Calculated properties

r²SCAN+rVV10 run on Mg6SnBi2 (Immm, #71) finished: Im ε_inter at ħω = 3 eV = 24, Im ε_inter at ħω = 5 eV = 4.7
r2SCAN run on Y3Pd8Au (R3m, #160) finished: Im ε_inter at ħω = 3 eV = 12, Im ε_inter at ħω = 5 eV = 7.3
r2SCAN run on Mg10Zn3Ga3 (P-62m, #189) finished: Im ε_inter at ħω = 3 eV = 6.8, Im ε_inter at ħω = 5 eV = 1.7
r2SCAN run on body-centered cubic Mg finished: Im ε_inter at ħω = 3 eV = 1.9, Im ε_inter at ħω = 5 eV = 0.38
r2SCAN run on Y2ZnAl3 (Fmmm, #69) finished: Im ε_inter at ħω = 0.5 eV = 28, Im ε_inter at ħω = 0.75 eV = 22, Im ε_inter at ħω = 1 eV = 19, Im ε_inter at ħω = 1.25 eV = 23, Im ε_inter at ħω = 1.5 eV = 21, Im ε_inter at ħω = 2 eV = 14
r2SCAN run on InHf3N2 (P63/mmc) finished: Im ε_inter at ħω = 0.5 eV = 42, Im ε_inter at ħω = 0.75 eV = 35, Im ε_inter at ħω = 1 eV = 29, Im ε_inter at ħω = 1.25 eV = 30, Im ε_inter at ħω = 1.5 eV = 36, Im ε_inter at ħω = 2 eV = 29
r2SCAN run on ScHfRuRh (P4mm) finished: Im ε_inter at ħω = 0.5 eV = 61, Im ε_inter at ħω = 0.75 eV = 43, Im ε_inter at ħω = 1 eV = 39, Im ε_inter at ħω = 1.25 eV = 34, Im ε_inter at ħω = 1.5 eV = 28, Im ε_inter at ħω = 2 eV = 14
r²SCAN+rVV10 run on CaLa2YTe4 (P2/m, #10) finished: Im ε_inter at ħω = 3 eV = 2.3, Im ε_inter at ħω = 5 eV = 9.2
r2SCAN run on Y4TeS3 (P63/mmc) finished: Im ε_inter at ħω = 3 eV = 2.6, Im ε_inter at ħω = 5 eV = 5.1
r2SCAN run on YMo6Se8 (R-3) finished: Im ε_inter at ħω = 3 eV = 13, Im ε_inter at ħω = 5 eV = 13
r2SCAN run on Sr2CaZn2 (P4/mbm) finished: Im ε_inter at ħω = 0.5 eV = 70, Im ε_inter at ħω = 0.75 eV = 46, Im ε_inter at ħω = 1 eV = 33, Im ε_inter at ħω = 1.25 eV = 22, Im ε_inter at ħω = 1.5 eV = 12, Im ε_inter at ħω = 2 eV = 5.9
r2SCAN run on Nb4Rh3Ir (Pmmm, #47) finished: Im ε_inter at ħω = 3 eV = 21, Im ε_inter at ħω = 5 eV = 15
r2SCAN run on AlTeS2 (R-3m, #166) finished: Im ε_inter at ħω = 0.5 eV = 1.6, Im ε_inter at ħω = 0.75 eV = 1.4, Im ε_inter at ħω = 1 eV = 1.5, Im ε_inter at ħω = 1.25 eV = 6.1, Im ε_inter at ħω = 1.5 eV = 6.7, Im ε_inter at ħω = 2 eV = 4.8
r2SCAN run on La4Pt3Au (Pmm2, #25) finished: Im ε_inter at ħω = 0.5 eV = 48, Im ε_inter at ħω = 0.75 eV = 24, Im ε_inter at ħω = 1 eV = 18, Im ε_inter at ħω = 1.25 eV = 14, Im ε_inter at ħω = 1.5 eV = 12, Im ε_inter at ħω = 2 eV = 9.5
r2SCAN run on SrPd2In5 (Immm, #71) finished: Im ε_inter at ħω = 0.5 eV = 39, Im ε_inter at ħω = 0.75 eV = 40, Im ε_inter at ħω = 1 eV = 55, Im ε_inter at ħω = 1.25 eV = 45, Im ε_inter at ħω = 1.5 eV = 33, Im ε_inter at ħω = 2 eV = 19
r2SCAN run on La3Ag9Al2 (Immm, #71) finished: Im ε_inter at ħω = 3 eV = 6.0, Im ε_inter at ħω = 5 eV = 6.2
r2SCAN run on Zr2Au3 (P4/nmm) finished: Im ε_inter at ħω = 3 eV = 15, Im ε_inter at ħω = 5 eV = 12
r2SCAN run on YCu3Zn2 (P6/mmm, #191) finished: Im ε_inter at ħω = 0.5 eV = 107, Im ε_inter at ħω = 0.75 eV = 54, Im ε_inter at ħω = 1 eV = 33, Im ε_inter at ħω = 1.25 eV = 21, Im ε_inter at ħω = 1.5 eV = 13, Im ε_inter at ħω = 2 eV = 6.3
r²SCAN+U run on Ca2MnAlO5 (Ima2, #46) finished: Im ε_inter at ħω = 0.5 eV = 0.12, Im ε_inter at ħω = 0.75 eV = 0.68, Im ε_inter at ħω = 1 eV = 1.1, Im ε_inter at ħω = 1.25 eV = 1.2, Im ε_inter at ħω = 1.5 eV = 1.3, Im ε_inter at ħω = 2 eV = 1.5
r2SCAN run on La2RuIrP2O2 (P-4m2, #115) finished: Im ε_inter at ħω = 0.5 eV = 0.02, Im ε_inter at ħω = 0.75 eV = 0.00, Im ε_inter at ħω = 1 eV = 0.56, Im ε_inter at ħω = 1.25 eV = 3.2, Im ε_inter at ħω = 1.5 eV = 6.6, Im ε_inter at ħω = 2 eV = 11
r2SCAN run on Ca3Mg4 (I4/mmm) finished: Im ε_inter at ħω = 0.5 eV = 54, Im ε_inter at ħω = 0.75 eV = 41, Im ε_inter at ħω = 1 eV = 35, Im ε_inter at ħω = 1.25 eV = 22, Im ε_inter at ħω = 1.5 eV = 18, Im ε_inter at ħω = 2 eV = 10
r2SCAN run on La3Ni8Zn3 (Immm, #71) finished: Im ε_inter at ħω = 0.5 eV = 79, Im ε_inter at ħω = 0.75 eV = 40, Im ε_inter at ħω = 1 eV = 36, Im ε_inter at ħω = 1.25 eV = 32, Im ε_inter at ħω = 1.5 eV = 24, Im ε_inter at ħω = 2 eV = 22
r2SCAN run on SrYS2 (R-3m, #166) finished: Im ε_inter at ħω = 3 eV = 0.52, Im ε_inter at ħω = 5 eV = 3.4
r2SCAN run on Pd5PtAg4 (P4/mmm, #123) finished: Im ε_inter at ħω = 3 eV = 10, Im ε_inter at ħω = 5 eV = 4.5